Calculated properties

* TaLi5O5 (space group C2/m), substitutional Hf on the Ta site: r²SCAN, against HSE06's band edges deepest defect transition level, from the nearer of the VBM and CBM 1.41 eV, energy of the defect's acceptor level (E_VBM = 0) 1.41 eV, classical barrier for nonradiative carrier capture 1.22 eV, acceptor PL peak energy 2.59 eV
* BiNd5Te4 (space group Immm): HSE06 (remark: 4f levels left out) calculated bandgap energy 0.00 eV
* Zr2Mg3O7 (space group I4/mmm): HSE06 calculated bandgap energy 2.02 eV
* lorándite TlAsS2, neutral vacancy on the As sublattice, arsenic-rich environment: r²SCAN+rVV10 defect formation energy 1.76 eV
* Ni2TaAl (space group Fm-3m): r2SCAN magnetic moment 0.00 μ_B/atom
* Eu2H3I (space group P-3m1): r²SCAN+rVV10 K0 41 GPa
* La17CrSn6O36 (space group P1): r2SCAN (remark: the magnetic order is undecided) maximum on-site magnetic moment 2.33 Bohr magnetons, volume magnetization μ0M 0.03 T, energy of the lowest non-ferromagnetic order relative to the ferromagnetic state 0.0 meV per magnetic atom
* KZnAs (space group P63/mmc), (11-22) surface: r2SCAN surface energy γ 0.53 J/m2
* Al31BSb16P16 (space group C2): HSEsol V/N 23.7 Å³/atom
* MnLaGe2 (space group Cmcm): r2SCAN V/N 21.3 Å³/atom
* orthorhombic molybdenum hemicarbide: r2SCAN mass per unit volume 9.09 g/cc, energy relative to the most stable decomposition products -27 meV per atom, E_coh 6.42 eV/atom, total DOS at the Fermi energy 0.52 per eV per atom; vs observed: density = 9.18 g/cm³ (β, orthorhombic); Mo2C (β, hexagonal, P63/mmc): cohesive energy = 7.18 eV per atom (atomization energy from thermochemical data at 298 K)
* AlCoFe14 (space group Cmmm): r2SCAN mass per unit volume 7.65 g/cc, energy relative to the most stable decomposition products 11 meV per atom, E_coh 4.68 eV/atom, total DOS at the Fermi energy 0.48 per eV per atom